Calculated properties

MoPt7Rh4 (P-1, #2) by r²SCAN => states at the Fermi level per eV per atom of its element (Mo 4d) 1.11, states at the Fermi level per eV per atom of its element (Rh 4d) 1.69, states at the Fermi level per eV per atom of its element (Pt 5d) 0.97
RuRh9Pt2 (P4/mmm) by r²SCAN => states at the Fermi level per eV per atom of its element (Ru 4d) 1.22, states at the Fermi level per eV per atom of its element (Rh 4d) 1.24, states at the Fermi level per eV per atom of its element (Pt 5d) 0.98
LaCoC2 (Amm2) by r²SCAN => states at the Fermi level per eV per atom of its element (La 5d) 0.25, states at the Fermi level per eV per atom of its element (La 4f) 0.048, states at the Fermi level per eV per atom of its element (Co 3d) 0.61, states at the Fermi level per eV per atom of its element (C 2p) 0.11
Sc3GaTe2 (C2/m) by r²SCAN => states at the Fermi level per eV per atom of its element (Sc 3d) 0.27, states at the Fermi level per eV per atom of its element (Ga 4s) 0.001, states at the Fermi level per eV per atom of its element (Ga 4p) 0.26, states at the Fermi level per eV per atom of its element (Te 5s) 0.001, states at the Fermi level per eV per atom of its element (Te 5p) 0.060